Simulation summary

rev-vdW-DF2//r2SCAN+rVV10 predicts that PhSH adsorbed on amorphous SiO2 with 2.1 OSiMe3 and 2.1 OH per nm² (coverage 0.69 per nm², intact) (remark: not checked against measurements; one small patch, and a learned potential made the glass) has an energy of adsorption, negative when adsorption is favorable of -0.58 eV. r2SCAN+rVV10 predicts that WCl5 adsorbed on H-terminated Si(100)-(2×1) with one H per dimer atom (adsorbed without dissociation, 0.85/nm²) (remark: not checked against measurements) has an energy of adsorption, negative when adsorption is favorable of -0.77 eV.